HISS predicts that LuOF in R-3m (on the lattice of DyOF) has a calculated electronic band gap of 7.38 eV.